1. pristine (10-10)-oriented slab of wurtzite-phase ZnO, surface Zn atom (bonded to 3 O, and to Cl of the adsorbate; level with the adsorbate-free surface's top heavy atom) beside reacted SiMe3Cl (split into C3H9Si (on O) and Cl (on Zn)), θ = 0.75 nm⁻²: r2SCAN ΔSCF on r2SCAN+rVV10 geometries (remark: its lab check passed, but had no case like this; its calibration, in a metal, may not carry over; other products may be lower) core-level Zn 2p3/2 binding energy (from the vacuum level of the adsorbate-free surface, calibrated to one measured line) 1026.40 eV